Simulation summary

crystal, space group, case, method, remark, result, experimental value
MgBeSe2(110) surface, #122, 10.0 Å thick film, DFT-HSE06, -, mean distance to the nearest neighbour 2.279 Å; distance between the film's outermost nuclei 8.517 Å; shortest distance between two atoms 2.132 Å, -
AuSn5P4(110) surface, #139, 11.1 Å thick film, HISS, -, calculated band gap 0.00 eV, -
MnFeCo2Ni6, #11, -, MEAM (force field), -, bulk modulus 191 GPa, -
ceria (CeO2), -, -, PBE0-1/3, -, calculated widest gap near the Fermi level 5.476 eV; calculated gap between filled and empty levels 5.476 eV, band gap = 3.19 eV
Hf4TiC5, -, "slab cut parallel to the (100) plane, roughly 7 Å in thickness, a {310} face of the cubic parent, outermost carbon substituted with germanium", DFT-r2SCAN, -, density of states within about 0.2 eV of the Fermi level 0.352 states/eV per atom, -
LaRu2Ga3, #191, "Zn(Ga), on 1 of 18 sublattice sites", DFT-PBEsol, -, substitution energy 0.46 eV, -
RbScHgBr6, P312, -, DFT-HSE06, -, calculated widest gap near the Fermi level 3.203 eV; calculated gap between filled and empty levels 3.203 eV, -
Pt9Zn2In, P4/mmm, -, DFT-HSE06, -, density of states within about 0.4 eV of the Fermi level 0.589 states/eV per atom, -
RuIr8(110) surface, #139, 17.2 Å thick film, HISS, -, density of states within about 0.2 eV of the Fermi level 0.654 states/eV per atom, -
Mg4Ag3Sn(11-20) surface, #166, 4.7 Å thick film, HSEsol, doubtful: it includes the strain energy of another functional's geometry, surface energy 0.78 J/m², -
InGaSe2, #2, -, WC, doubtful: it includes the strain energy of another functional's geometry, formation energy -0.49 eV per atom, -
CeTeCl, P4/nmm, "(001) surface, 8.1 Å film", DFT-HSE06, doubtful, calculated band gap 1.72 eV, -
Sn3GeSi8, #156, -, HISS, -, calculated widest gap near the Fermi level 0.680 eV; calculated gap between filled and empty levels 0.680 eV, -
Pt2B(010) surface, #58, 11.2 Å thick film, DFT-HSE06, -, calculated band gap 0.00 eV, -
Ti3TaIn2, #164, -, HISS, -, calculated band gap 0.00 eV, -
HfZrB4(11-20) surface, #191, 6.3 Å thick film, BEEF-vdW, doubtful: it includes the strain energy of another functional's geometry, surface energy 3.66 J/m², -
SrCuZn3(100) surface, #63, 9.0 Å thick film, DFT-HSE06, doubtful: it includes the strain energy of another functional's geometry, surface energy 0.77 J/m², -
Cu2CrS4, -, "Au(Cu) in a sheet, on 1 of 8 sublattice sites", r2SCAN-L, -, ionization energy 5.38 eV, -
La2CoGe2, #12, -, PET-OMat-S (machine-learned potential), -, volume 23.4 Å³ per atom, -
La2TiIr4Ge3, #21, "Cu(Ir) (site 1 of 3), on 1 of 12 sublattice sites", DFT-PBEsol, -, density of states within about 0.4 eV of the Fermi level 0.693 states/eV per atom, -
Nb4SiBi2, -, "slab cut parallel to the (100) plane, slab thickness of about 10 Å, surface indexed in the ordered cell", HSE03, -, calculated band gap 0.00 eV, -
MgScCu2, -, "slab cut parallel to the (10-10) plane, slab thickness of about 11 Å, surface indexed in the ordered cell", DFT-PBEsol, -, lattice constant a 4.382 Å; lattice constant b 7.814 Å; mean distance to the nearest neighbour 2.522 Å; height between the outermost atoms 9.676 Å, -
perovskite YGaO3, -, "Sc(Y), on 1 of 8 sublattice sites", WC, doubtful: it includes the strain energy of another functional's geometry, substitution energy 0.60 eV, -
ZrI2, -, two-dimensional crystal, sX-LDA, -, ionization energy 4.42 eV, -
BaGeP2, I-42d, "(110) surface, 10.2 Å film", HISS, doubtful: it includes the strain energy of another functional's geometry, surface energy 0.49 J/m², -
ScZrPd4Ga2, #187, "Ag(Pd) (next to 3 Ga, 4 Pd, 3 Sc and 1 Zr), on 1 of 16 sublattice sites", DFT-r2SCAN, -, density of states within about 0.4 eV of the Fermi level 0.529 states/eV per atom, -
Sr2HgP2, #36, "Sb(P) (8-fold site), on 1 of 12 sublattice sites", DFT-r2SCAN, -, lattice constant a 4.374 Å; lattice constant b 16.64 Å; lattice constant c 7.584 Å; mean distance from the doped site to its 8 nearest neighbours 3.200 Å; change in volume per atom 2.141 %, -
stannite Cu2HgSnSe4, -, "Bi(Se), on 1 of 16 sublattice sites", DFT-r2SCAN, -, lattice constant a 5.872 Å; lattice constant c 11.65 Å; mean distance from the doped site to its 4 nearest neighbours 2.726 Å; change in volume per atom 1.643 %, -
LaZrCu, Cmcm, "(001) surface, 12.3 Å film", DFT-HSE06, -, calculated band gap 0.00 eV, -
Ni2GaP(010) surface, #14, 8.4 Å thick film, DFT-HSE06, -, density of states within about 0.2 eV of the Fermi level 0.375 states/eV per atom, -
YPd2Zn4, #136, -, DFT (LDA), -, calculated band gap 0.00 eV, -
InGaZnO4, #160, "Nb(In), on 1 of 4 sublattice sites", PBEsol+DMFT, -, largest lasting moment of a d shell in the paramagnet 1.734 μB; largest instantaneous moment of a d shell 2.031 μB, -